Formula  Space group  Case  Method  Average phonon broadening relative to mode frequency at room temperature from the BTE with a machine-learning force field [%]
Rb2ZnSnO4  Pc  temperature: 300  Boltzmann equation in PET-MAD, on a structure that the potential relaxed and DFT didn't  10.5
CsInO<sub>2</sub>  Pna2<sub>1</sub>  temperature: 300  Boltzmann equation in PET-MAD, on a structure that the potential relaxed and DFT didn't  11.2
Li<sub>2</sub>Se<sub>2</sub>  P6<sub>3</sub>/mmc  temperature: 300, grain: 50  Boltzmann equation in PET-MAD, on a structure that the potential relaxed and DFT didn't  14.2
LuRhO3  Pnma  temperature: 300  Boltzmann equation in PET-MAD, on a structure that the potential relaxed and DFT didn't  9.4
Cl<sub>13</sub>Cs<sub>2</sub>P<sub>3</sub>Zn<sub>10</sub>  Cm  temperature: 300  Boltzmann equation in PET-MAD, on a structure that the potential relaxed and DFT didn't  10.4